Simulation summary

ordered KCu$_2$NbTe$_{0.5}$Se$_{3.5}$ [Cm], pair in the far arrangement by HSE06 => unit-cell parameter a 11.53 Å, b 15.62 Å, c 10.32 Å, d$_{min}$(Te–Te) 5.762 Å
Co$_3$CuAl$_4$ [P4/mmm], gallium dopant on an aluminum site (Ga$_{Al}$) (13-fold site), site fraction 1/16 by r²SCAN => unit-cell parameter a 2.822 Å, c 11.71 Å, mean distance between the dopant and its 13 nearest neighbours 2.631 Å, volume change per atom 0.107 %
Pt$_2$In$_3$ [P$\bar{3}$m1], copper dopant on an indium site (Cu$_{In}$) (6-fold site), site fraction 1/18 by r²SCAN => unit-cell parameter a 4.540 Å, c 5.559 Å, mean distance between the dopant and its 6 nearest neighbours 2.723 Å, volume change per atom -1.365 %
Rh2AgSi [P4/mmm], Al substituting for Si, 1 in 8 by r²SCAN => unit-cell parameter a 2.880 Å, c 6.800 Å, mean distance between the dopant and its 8 nearest neighbours 2.505 Å, volume change per atom 0.273 %
WGeSi [P4mm], Ga substituting for Si (next to 1 Ge, 4 Si and 5 W), 1 in 16 by r²SCAN => unit-cell parameter a 3.269 Å, c 16.04 Å, mean distance between the dopant and its 10 nearest neighbours 2.660 Å, volume change per atom 0.321 %
CaB2N4H16 [C2/m] by r2SCAN+D3(BJ) => unit-cell parameter a 9.782 Å, b 8.531 Å, c 4.566 Å
Sr$_2$LaTaO$_6$ [P2$_1$/c], scandium dopant on a lanthanum site (Sc$_{La}$), site fraction 1/4 by r²SCAN => unit-cell parameter a 5.856 Å, b 5.966 Å, c 10.16 Å, mean distance between the dopant and its 6 nearest neighbours 2.164 Å, volume change per atom -3.280 %
La$_2$Rh$_4$InSn$_3$ [P$\bar{4}$m2] by r²SCAN => unit-cell parameter a 4.490 Å, c 10.83 Å
NbW2SnS8 [P3m1], Bi substituting for W (site 2 of 2), 1 in 6 by r2SCAN+rVV10 => unit-cell parameter a 3.387 Å, c 24.54 Å, mean distance between the dopant and its 6 nearest neighbours 2.748 Å, volume change per atom 4.226 %
Ru2Ni5Ge2Si2 [P3m1] by r²SCAN => unit-cell parameter a 3.943 Å, c 10.10 Å
rutile TiO$_2$ [P4$_2$/mnm], lanthanum dopant on a titanium site (La$_{Ti}$), La doping level: 25% by r²SCAN => unit-cell parameter a 4.966 Å, c 3.317 Å, mean distance between the dopant and its 6 nearest neighbours 2.412 Å, volume change per atom 28.20 %
wurtzite ZnS [P63mc], V substituting for Zn, 1 in 24 by r²SCAN => unit-cell parameter a 3.817 Å, c 6.239 Å, mean distance between the dopant and its 4 nearest neighbours 2.396 Å, volume change per atom 0.490 %